| formula | case | method | remark | result |
|---|---|---|---|---|
| a-SiO₂ slab with 4.1 surface OH per nm² | reaction O-H* + InMe3 → O-InMe2* + CH4 (InMe3 = trimethylindium) at a full inhibitor layer of (dimethylamino)trimethylsilane (bound by SiMe3(NMe2) + H* → SiC3H9* + C2H7N; 2.8 per nm²), 1.45 nm² cell | r²SCAN+rVV10 | one patch of a glass that a learned potential made; the slab has a lower form | r‡(H–C) for the reacting atoms 1.37 Å; r‡(In–O) for the reacting atoms 2.51 Å; r‡(O–H) for the reacting atoms 1.24 Å; r‡(In–C) for the reacting atoms 2.43 Å |
| a-HfO₂ slab with 6.7 surface OH per nm² | reaction O-H* + Hf(MeCp)2Me2 → O-Hf(MeCp)2Me* + CH4 (Hf(MeCp)2Me2 = dimethylbis(methylcyclopentadienyl)hafnium) at a full inhibitor layer of butanethiol (bound by BuSH + OH* → C4H9S* + H2O; 3.3 per nm²), less one molecule per cell,, 1.19 nm² cell | r²SCAN+rVV10 | one patch of a glass that a learned potential made | r‡(H–C) for the reacting atoms 1.54 Å; r‡(Hf–O) for the reacting atoms 2.26 Å; r‡(O–H) for the reacting atoms 1.09 Å; r‡(Hf–C) for the reacting atoms 2.56 Å |
| a-Al₂O₃ slab with 7.2 surface OH per nm² | reaction O-H* + Ru(EtCp)2 → O-Ru(EtCp)* + EtCpH (Ru(EtCp)2 = bis(ethylcyclopentadienyl)ruthenium) at a full inhibitor layer of (dimethylamino)trimethylsilane (bound by SiMe3(NMe2) + H* → SiC3H9* + C2H7N; 2.7 per nm²), less one molecule per cell,, 1.11 nm² cell | r²SCAN+rVV10 | an unconfirmed saddle; one patch of a glass that a learned potential made; the slab has a lower form | r‡(H–C) for the reacting atoms 1.25 Å; r‡(Ru–O) for the reacting atoms 2.12 Å; r‡(O–H) for the reacting atoms 1.38 Å; shortest of the 5 reacting Ru–C distances at the transition state 2.22 Å; TS Ru–C distance (reacting, longest of 5) 2.91 Å |
| amorphous Si₃N₄, surface groups: 4.3 NH₂/nm² + 4.3 NH/nm² | reaction N-H* + Ru(tmm)(CO)3 → N-Ru(CO)3(tmm·H)* (Ru(tmm)(CO)3 = tricarbonyl(trimethylenemethane)ruthenium) at a full inhibitor layer of butylamine (bound by BuNH2 → C4H11N*; 1.7 per nm²), 1.16 nm² cell | r²SCAN+rVV10 | an unconfirmed saddle; one patch of a glass that a learned potential made; the slab has a lower form | r‡(H–C) for the reacting atoms 2.44 Å; r‡(Ru–N) for the reacting atoms 2.99 Å; r‡(N–H) for the reacting atoms 1.01 Å; r‡(Ru–C) for the reacting atoms 3.07 Å |